First-principles data

LAK on r2SCAN geometries predicts that the nearest metal to an H on metal at an O vacancy holding one H (charge -1; with two electrons trapped on metals) in amorphous Ga-Zn oxide (Ga:Zn = 1:2) (remark: such values missed their lab check; a learned potential made the glass; some sites may ionize in a larger cell; some sites include a lasting rearrangement of the glass; most sites are probably less stable than at charge +1) has a size of the quadrupole coupling C_Q of ⁷¹Ga (highest of 10 sites where that is Ga) of 28.1 MHz and a scatter (1σ) of the size of the quadrupole coupling C_Q of ⁷¹Ga (over 10 sites where that is Ga) of 6.3 MHz.
HSE06 on r2SCAN geometries predicts that a metal with a share of the trapped electrons at interstitial H (charge -1; with two electrons trapped on metals) in non-crystalline In–Ga–Zn oxide with [In]:[Ga]:[Zn] = 1:3:6 (remark: such values missed their lab check; a learned potential made the glass; some sites may ionize in a larger cell; some sites include a lasting rearrangement of the glass; most sites are probably less stable than at charge +1) has a size of the quadrupole coupling C_Q of ⁷¹Ga (mean over 11 sites where that is Ga) of 20.6 MHz, a size of the quadrupole coupling C_Q of ⁷¹Ga (lowest of 11 sites where that is Ga) of 10.6 MHz, a size of the quadrupole coupling C_Q of ⁷¹Ga (highest of 11 sites where that is Ga) of 28.0 MHz and a scatter (1σ) of the size of the quadrupole coupling C_Q of ⁷¹Ga (over 11 sites where that is Ga) of 4.7 MHz.
LAK on r2SCAN geometries gives the nearest metal to an H on metal at an O vacancy holding one H (charge +1) in In-Ga-O in the amorphous phase (In:Ga at. ratio 1:1) (remark: such values missed their lab check; a learned potential made the glass; some sites include a lasting rearrangement of the glass) a size of the quadrupole coupling C_Q of ⁷¹Ga (mean over 17 sites where that is Ga) of 16.3 MHz, a size of the quadrupole coupling C_Q of ⁷¹Ga (lowest of 17 sites where that is Ga) of 7.0 MHz, a size of the quadrupole coupling C_Q of ⁷¹Ga (highest of 17 sites where that is Ga) of 27.6 MHz, a scatter (1σ) of the size of the quadrupole coupling C_Q of ⁷¹Ga (over 17 sites where that is Ga) of 5.5 MHz, a size of the quadrupole coupling C_Q of ⁷¹Ga (mean over the 10 sites where it's bonded to 3 O and 1 H) of 16.5 MHz and a size of the quadrupole coupling C_Q of ⁷¹Ga (mean over the 7 sites where it's bonded to 4 O and 1 H) of 16.0 MHz.
DFT-r2SCAN gives the nearest metal to an H on metal at interstitial H (charge -1) in non-crystalline In–Ga–Zn oxide with [In]:[Ga]:[Zn] = 3:2:1 (remark: such values missed their lab check; a learned potential made the glass; some sites include a lasting rearrangement of the glass; most sites probably have a lower form) a size of the quadrupole coupling C_Q of ⁷¹Ga (highest of 9 sites where that is Ga) of 29.9 MHz, a scatter (1σ) of the size of the quadrupole coupling C_Q of ⁷¹Ga (over 9 sites where that is Ga) of 5.8 MHz, a size of the quadrupole coupling C_Q of ⁷¹Ga (mean over the 3 sites where it's bonded to 3 O and 1 H) of 20.4 MHz and a size of the quadrupole coupling C_Q of ⁷¹Ga (mean over the 4 sites where it's bonded to 4 O and 1 H) of 19.7 MHz.
HSE06 on r2SCAN geometries gives a metal with a share of the trapped electrons at an O vacancy (charge 0) in non-crystalline In–Ga–Zn oxide with [In]:[Ga]:[Zn] = 5:1:6 (remark: such values missed their lab check; a learned potential made the glass; some sites may ionize in a larger cell; some sites include a lasting rearrangement of the glass) a size of the quadrupole coupling C_Q of ⁷¹Ga (highest of 7 sites where that is Ga) of 22.9 MHz and a scatter (1σ) of the size of the quadrupole coupling C_Q of ⁷¹Ga (over 7 sites where that is Ga) of 4.3 MHz.
LAK on r2SCAN geometries predicts that the metal atom (of those within 4 Å) whose 1s level changes most at an O vacancy (charge +2) in non-crystalline In–Ga–Zn oxide with [In]:[Ga]:[Zn] = 1:1:2 (remark: such values missed their lab check; a learned potential made the glass; some sites aren't minima in HSE06; most sites include a lasting rearrangement of the glass) has a size of the quadrupole coupling C_Q of ⁷¹Ga (mean over 6 sites where that is Ga) of 36.0 MHz, a size of the quadrupole coupling C_Q of ⁷¹Ga (lowest of 6 sites where that is Ga) of 24.9 MHz, a size of the quadrupole coupling C_Q of ⁷¹Ga (highest of 6 sites where that is Ga) of 62.0 MHz and a scatter (1σ) of the size of the quadrupole coupling C_Q of ⁷¹Ga (over 6 sites where that is Ga) of 13.8 MHz.